First-principles data

indium aluminum nitride (InAl2N3) (Cmc2_1, No. 36) | r2SCAN | total magnetic moment per atom 0.0 μB per atom
Sr-Ni-Pt compound SrNi2Pt3 (P6/mmm, No. 191) | r2SCAN | enthalpy of formation -0.5 eV atom⁻¹